DFT results

Compound & System & Theory & Remark & Fermi contact hyperfine parameter a of ¹¹⁵In [MHz] & Anisotropic ¹¹⁵In hyperfine interaction constant b (A∥ = a + 2b) [MHz] \\
\hline
cubic In₂O₃ & Co substitutional on In, charge 0, spin 2, on the In site with 6 O at a mean 2.18 Å, about S6 symmetry, nucleus: In with 6 O at 2.17 to 2.19 Å, 5.07 Å from the atom with the most spin, mean of 6 alike & HSE06 & the isotropic part lacks core polarization & -0.89 & 0.11 \\